Computed values

Task: estimate the HSE06 result for Au on Si's site next to interstitial Cr in diamond cubic Si [Fd-3m] (charge +1, spin 1, about C3v symmetry, nucleus: Si with 4 Si at 2.34 to 2.41 Å and 1 Cr at 2.50 Å, 2.5 Å from the atom with the most spin, mean of 3 alike) (remark: may be spin-contaminated; the isotropic part lacks core polarization).
Answer: ²⁹Si isotropic hf coupling (Axx + Ayy + Azz)/3 20.9 MHz and ²⁹Si anisotropic hyperfine parameter b (with A∥ = a + 2b) 2.58 MHz

Q: What does DD-PBE0 on HSE06 geometries give for an Irᵢ center in 4H-silicon carbide (4H polytype, charge +2, spin 1/2, about Cs symmetry, nucleus: Si with 4 C at 1.85 to 1.94 Å, 2.68 Å from the atom with the most spin) (remark: this charge is never the stable one; sensitive to the k-mesh; the isotropic part lacks core polarization)?
A: The ²⁹Si isotropic hf coupling (Axx + Ayy + Azz)/3 is -27.1 MHz and the ²⁹Si anisotropic hyperfine parameter b (with A∥ = a + 2b) is -1.43 MHz.

Q: What does DD-PBE0 on HSE06 geometries give for interstitial vanadium (V, which isn't a vacancy) in zinc-blende SiGe [F-43m] (an ordered alloy, charge +2, spin 3/2, about Td symmetry, nucleus: Si with 4 Ge at 2.39 to 2.40 Å, 4.62 Å from the atom with the most spin, mean of 12 alike) (remark: the isotropic part lacks core polarization)?
A: The ²⁹Si isotropic hf coupling (Axx + Ayy + Azz)/3 is -0.31 MHz and the ²⁹Si anisotropic hyperfine parameter b (with A∥ = a + 2b) is 0.15 MHz.

Q: What does HSE06 give for Si on N's site next to Ti on Si's site in β-Si3N4 [P63/m] (charge 0, spin 1/2, on the N site with 3 Si at a mean 1.73 Å, about Cs symmetry, nucleus: Si with 3 N at 1.78 to 1.79 Å, 2.5 Å from the atom with the most spin) (remark: the isotropic part lacks core polarization)?
A: The ²⁹Si isotropic hf coupling (Axx + Ayy + Azz)/3 is 73.5 MHz and the ²⁹Si anisotropic hyperfine parameter b (with A∥ = a + 2b) is 1.85 MHz.

Task: estimate the PBEsol on HSE06 geometries result for the P_Si–Sn_Si center in α-quartz silica [No. 154] (charge 0, spin 1/2, about C1 symmetry, nucleus: Si with 4 O at 1.59 to 1.63 Å, 3.34 Å from the atom with the most spin) (remark: the isotropic part lacks core polarization).
Answer: ²⁹Si isotropic hf coupling (Axx + Ayy + Azz)/3 -22.2 MHz and ²⁹Si anisotropic hyperfine parameter b (with A∥ = a + 2b) -1.19 MHz